{"formula": "Mg6Bi2N", "sg": "Fm-3m", "xc": "MACE-MPA-0 (machine-learned potential)", "frequency of the lowest Γ-point optical mode (negative values denote imaginary frequencies) [cm-1]": 55.75}
{"formula": "orthorhombic GaZr3N", "sg": "Cmcm, no. 63", "xc": "PBEsol", "frequency of the lowest Γ-point optical mode (negative values denote imaginary frequencies) [cm-1]": 115.3}
{"formula": "Mg3Au2Zn", "sg": "P4/mmm", "xc": "SevenNet-0 (machine-learned potential)", "frequency of the lowest Γ-point optical mode (negative values denote imaginary frequencies) [cm-1]": 47.23}
{"formula": "BaGa5", "sg": "P6/mmm", "xc": "MACE-MPA-0 (machine-learned potential)", "frequency of the lowest Γ-point optical mode (negative values denote imaginary frequencies) [cm-1]": 38.09}
{"formula": "orthorhombic In4TlI5", "sg": "Immm, no. 71", "xc": "PBEsol", "frequency of the lowest Γ-point optical mode (negative values denote imaginary frequencies) [cm-1]": 16.20}
{"formula": "cubic In2Ti6N", "sg": "Fm-3m, no. 225", "xc": "PBEsol", "frequency of the lowest Γ-point optical mode (negative values denote imaginary frequencies) [cm-1]": 76.89}
{"formula": "hexagonal GaCo3Mg2", "sg": "P63/mmc, no. 194", "xc": "PBEsol", "frequency of the lowest Γ-point optical mode (negative values denote imaginary frequencies) [cm-1]": 106.1}
{"formula": "tetragonal Zn3YCa2", "sg": "P4/mmm, no. 123", "xc": "PBEsol", "frequency of the lowest Γ-point optical mode (negative values denote imaginary frequencies) [cm-1]": 75.84}
{"formula": "monoclinic TiWZr2Te8", "sg": "C2/m, no. 12", "xc": "rVV10", "frequency of the lowest Γ-point optical mode (negative values denote imaginary frequencies) [cm-1]": 46.50}
{"formula": "tetragonal SnZnAu2Sr", "sg": "I-4m2, no. 119", "xc": "PET-OMAD-S (machine-learned potential)", "frequency of the lowest Γ-point optical mode (negative values denote imaginary frequencies) [cm-1]": 50.71}
{"formula": "monoclinic Co2Fe3Mn2", "sg": "C2/m, no. 12", "xc": "MEAM (force field)", "frequency of the lowest Γ-point optical mode (negative values denote imaginary frequencies) [cm-1]": 64.33}
{"formula": "Ca3PdNi", "sg": "P21/m", "xc": "PET-OMat-S (machine-learned potential)", "frequency of the lowest Γ-point optical mode (negative values denote imaginary frequencies) [cm-1]": 55.00}
{"formula": "tetragonal AlInSr6", "sg": "I4/mmm, no. 139", "xc": "PBEsol", "frequency of the lowest Γ-point optical mode (negative values denote imaginary frequencies) [cm-1]": 52.32}
{"formula": "orthorhombic Fe5B2", "sg": "Cmmm, no. 65", "xc": "PBEsol", "frequency of the lowest Γ-point optical mode (negative values denote imaginary frequencies) [cm-1]": 162.1}
{"formula": "monoclinic Ag5Pt2", "sg": "C2/m, no. 12", "xc": "EAM (force field)", "frequency of the lowest Γ-point optical mode (negative values denote imaginary frequencies) [cm-1]": 78.55}
{"formula": "tetragonal TaNaN2", "sg": "I-42d, no. 122", "xc": "PET-MAD-S 1.6 (machine-learned potential)", "frequency of the lowest Γ-point optical mode (negative values denote imaginary frequencies) [cm-1]": 132.3}
{"formula": "Ag5Se4", "sg": "I4/m", "xc": "PET-MAD-S 1.6 (machine-learned potential)", "frequency of the lowest Γ-point optical mode (negative values denote imaginary frequencies) [cm-1]": 29.26}
{"formula": "rhombohedral Cr2Ta2O11", "sg": "R-3m, no. 166", "xc": "PET-OMat-S+D3(BJ) (machine-learned potential)", "frequency of the lowest Γ-point optical mode (negative values denote imaginary frequencies) [cm-1]": -34.79}
{"formula": "monoclinic Bi4Sc2Ba3", "sg": "C2/m, no. 12", "xc": "PET-OMat-S (machine-learned potential)", "frequency of the lowest Γ-point optical mode (negative values denote imaginary frequencies) [cm-1]": 35.83}
{"formula": "monoclinic BaNb2O6 (barium metaniobate)", "sg": "C2/m, no. 12", "xc": "MACE-MPA-0 (machine-learned potential)", "frequency of the lowest Γ-point optical mode (negative values denote imaginary frequencies) [cm-1]": 81.50}
{"formula": "Co5Cu2", "sg": "Immm", "xc": "EAM (force field)", "frequency of the lowest Γ-point optical mode (negative values denote imaginary frequencies) [cm-1]": 70.21}
{"formula": "trigonal Ca2SrO3", "sg": "P-3m1, no. 164", "xc": "rigid-ion Morse (force field)", "frequency of the lowest Γ-point optical mode (negative values denote imaginary frequencies) [cm-1]": 133.9}
{"formula": "BaMnAs2O8", "sg": "C2/m", "xc": "PET-OMat-S (machine-learned potential)", "remark": "not the ground state", "frequency of the lowest Γ-point optical mode (negative values denote imaginary frequencies) [cm-1]": 54.65}
{"formula": "monoclinic Ni8PtCo4", "sg": "C2/m, no. 12", "xc": "EAM (force field)", "frequency of the lowest Γ-point optical mode (negative values denote imaginary frequencies) [cm-1]": 70.20}